AgCu4Zn5 in P4/mmm / r²SCAN+D3(BJ)-ATM / volume 13 Å³/atom